First-principles data

K1 La1 Rb1 S2 Te2 Y1 in P2/m by HSE06 => formation energy per atom -1.83 eV atom⁻¹
C1 Ga1 Nb1 Ti1 in P6̄m2 by PET-OMat-S (machine-learned potential) => Hill shear modulus 99.67 GPa, Hill-averaged Young's modulus 245.2 GPa, second-order elastic constant C11 274.8 GPa, second-order elastic constant C12 85.10 GPa, second-order elastic constant C13 94.82 GPa, second-order elastic constant C33 262.0 GPa
Pt2Si in I4/mmm, +5.4% shear strain between [110] and [001] by r²SCAN (remark: without LO-TO splitting) => maximum zone-center phonon frequency (no LO-TO splitting) 363 cm-1
Au1 Ga1 S2 in I4̄2m by r²SCAN+D3(BJ) (remark: doubtful) => direction-averaged hole mass m_h (harmonic mean) 0.643 mₑ